Computed values

At the VASP (mBJ) level, Ga2In2As2PSb at −2% strain shows a log10 of the direct electron Auger coefficient Cn of -29.89 cm⁶/s and a min(EX, EL) − EΓ of 0.369 eV.
At the golden rule with model ε(q) on k·p from HSE with spin-orbit coupling, exact exchange interpolated by composition level, AlIn3Sb4 at +0.7% strain shows a log10 of the direct electron Auger coefficient Cn of -29.58 cm⁶/s and a log10 of the direct hole-hole-electron Auger recombination coefficient of -29.40 cm⁶/s.
At the VASP (HSE06, coarse mesh) level, Ga₂In₂As₃Sb at a strain of −2% shows a log10 of the direct electron Auger coefficient Cn of -27.17 cm⁶/s, a log10 of the direct hole-hole-electron Auger recombination coefficient of -26.62 cm⁶/s and a min(EX, EL) − EΓ of 0.469 eV.
According to VASP (mBJ), Ga₃InAs₄ at a strain of +0.8% has a log10 of the direct electron Auger coefficient Cn of -30.19 cm⁶/s and a min(EX, EL) − EΓ of 0.471 eV.